FeSbS (space group No. 14) was studied in PBEsol, where its closest atom–atom distance equals 2.180 Å.
The (11-20) surface of Ga2AlN3 (space group P3m1) (9.5 Å film) was studied in PBEsol, where its surface energy γ equals 2.09 J m-2.
Within SevenNet-l3i5+D3(BJ) (machine-learned potential), Bi₃SbSeTe₅ (space group No. 8) is found to have a volume per atom of 32.3 Å³/atom.
a TaNb₂C₃(101̄0) slab (space group No. 164) (slab thickness = 5.4 Å) was studied in PBEsol, where its average DOS within approximately ±0.2 eV of the Fermi level equals 0.359 states/eV per atom.
Within vdW-DF2, a rutile VO₂(100) slab (space group No. 136) (slab thickness = 4.5 Å) is found to have a net spin moment of 0.33 Bohr magnetons per atom.
Bᵢ⁰ in Pt₃NiAl₄ (space group No. 146) (-0.5% biaxial strain in the (0001) plane (cubic {111}), 32-atom supercell, referenced to the pure elements) was studied in PBEsol, where its energy of formation equals 2.10 eV.
Within HSE06, a sheet of Al2SeS (space group P63mc) (2 layers) is found to have a computed minimum direct band gap of 3.342 eV.
Within PBEsol, PbCdSSe (space group No. 160) (remark: without LO-TO splitting) is found to have a highest-frequency Γ mode without LO–TO splitting of 203 cm^-1.